DFT results

CaH3N [P212121] by DFT (r2SCAN) -> magnetic moment per atom 0.00 μB/atom
lead cobalt tungstate [C2/m] by DFT (r2SCAN) -> magnetic moment per atom 0.00 μB/atom
Bi2Mg2Yb [P-3m1] by r²SCAN+rVV10 -> magnetic moment per atom 0.00 μB/atom
Cs2RbGdCl6 [Fm-3m] by DFT (r2SCAN) -> magnetic moment per atom 0.70 μB/atom